DFT-r2SCAN run on indium β-alumina (InAl₁₁O₁₇), evaluated at temperature T = 300 K finished: frequency at 50% cumulative lattice thermal conductivity for 100 nm grains = 160 cm^-1, frequency at 90% cumulative lattice thermal conductivity for 100 nm grains = 353 cm^-1